DFT results

GGA-PBEsol run on GaSe, sheet, +1% uniaxial strain along a shortest lattice vector finished: CBM depth below vacuum = 3.85 eV
PBE0@PBE run on MgSn5O6, sheet (remark: doubtful) finished: CBM depth below vacuum = 1.74 eV
HSE06@PBE run on MoTe2, free-standing 2D crystal, +1.6% in-plane uniaxial strain perpendicular to the shortest lattice vector, other dimensions fixed finished: CBM depth below vacuum = 3.33 eV
GGA-PBE run on ordered W0.5Mo0.5Se1.5Te0.5, free-standing 2D crystal (remark: doubtful) finished: CBM depth below vacuum = 3.89 eV
HSE06@PBE run on CdI2, free-standing 2D crystal, in-plane ε_xx = ε_yy = -1% finished: CBM depth below vacuum = 3.55 eV
GGA-PBE run on CuF2, free-standing 2D crystal finished: CBM depth below vacuum = 6.87 eV
r²SCAN run on SnHgCl4, free-standing 2D crystal finished: CBM depth below vacuum = 4.97 eV
GGA-PBEsol run on Ge2CO2, free-standing 2D crystal, in-plane ε_xx = ε_yy = -1.5% finished: CBM depth below vacuum = 5.78 eV
SCAN run on HfZrSe4, sheet finished: CBM depth below vacuum = 5.09 eV
r²SCAN run on MoO3, free-standing 2D crystal, uniaxial strain ε_yy = -1%, y in-plane and ⊥ shortest lattice vector finished: CBM depth below vacuum = 6.82 eV
HSE run on InGe2SbS5, free-standing 2D crystal (remark: doubtful) finished: CBM depth below vacuum = 4.50 eV
GGA-PBE run on ordered Hf0.5Zr0.5SeTe, free-standing 2D crystal, uniaxial Δa/a_0 = +6% at fixed transverse dimensions, with a the shortest lattice vector finished: CBM depth below vacuum = 4.99 eV
r²SCAN run on PtHf2S5Se, free-standing 2D crystal (remark: doubtful) finished: CBM depth below vacuum = 4.93 eV
rSCAN run on SnSb2Se2Te2, sheet, +1.6% uniaxial strain along a shortest lattice vector (remark: doubtful) finished: CBM depth below vacuum = 4.43 eV
GGA-PBE run on WSeTe, sheet, +2.4% biaxial strain in its plane finished: CBM depth below vacuum = 3.81 eV
GGA-PBEsol run on HfSSe, sheet finished: CBM depth below vacuum = 5.03 eV
GGA-PBEsol run on ordered In0.5Ga0.5S, free-standing 2D crystal (remark: doubtful) finished: CBM depth below vacuum = 4.52 eV
r2SCAN+D3(BJ) run on Bi2S3, free-standing 2D crystal finished: CBM depth below vacuum = 5.19 eV
r²SCAN run on SnSe2, free-standing 2D crystal finished: CBM depth below vacuum = 5.23 eV
PBE+D3(BJ) run on ZnCl2, free-standing 2D crystal, in-plane ε_xx = ε_yy = -1% finished: CBM depth below vacuum = 3.15 eV
GGA-PBEsol run on ordered Cd0.5Zn0.5Cl2, free-standing 2D crystal finished: CBM depth below vacuum = 3.98 eV
WC run on As2Se3, free-standing 2D crystal finished: CBM depth below vacuum = 4.41 eV
r²SCAN run on CdCaCl4, free-standing 2D crystal, uniaxial strain ε_yy = +1.5%, y in-plane and ⊥ shortest lattice vector finished: CBM depth below vacuum = 3.76 eV
GGA-PBE run on ordered SnS1.5Se0.5, free-standing 2D crystal, in-plane ε_xx = ε_yy = +3% (remark: doubtful) finished: CBM depth below vacuum = 5.06 eV